Computed values

r²SCAN gives MoPt2-type VPt2 a highest magnetic moment on any atom of 1.10 μ_B, a μ0M of 0.00 T, a magnitude of the spin polarization at the Fermi level of 0.00 % and an energy of the lowest non-ferromagnetic order relative to the ferromagnetic state of -49 meV per magnetic atom.

r²SCAN gives Sc3Co8Sn [R3m, #160] a highest magnetic moment on any atom of 1.76 μ_B, a μ0M of 0.77 T, a magnitude of the spin polarization at the Fermi level of 75 % and an energy of the lowest non-ferromagnetic order relative to the ferromagnetic state of 50 meV per magnetic atom.

r²SCAN+rVV10 predicts that Fe(C4H8O2)Cl2·2H2O [P2_1/c, #14] has a highest magnetic moment on any atom of 3.42 μ_B, a μ0M of 0.00 T and an energy of the lowest non-ferromagnetic order relative to the ferromagnetic state of -2 meV per magnetic atom.

r²SCAN predicts that TbFeCl [R-3m, #166] (remark: 4f moments left out; the magnetic order is undecided) has a highest magnetic moment on any atom of 1.73 μ_B, a μ0M of 0.20 T, a magnitude of the spin polarization at the Fermi level of 65 % and an energy of the lowest non-ferromagnetic order relative to the ferromagnetic state of 0.0 meV per magnetic atom.